Crystal, Symmetry, Case, Theory, Remark, "E − E_bulk per atom (0 K, μ of excess atoms set to that of metallic Hf) [eV/atom]", 0 K surface excess energy per nominal area with a metallic Hf reservoir for off-stoichiometric atoms [J/m2]
HfN (hafnium(III) nitride), No. 225, "free-standing (111) slab, 0.65 nm thick,, 5 atomic layers, both faces Hf-terminated", PBEsol on rescaled r2SCAN geometries, not checked against measurements, 0.497, 2.28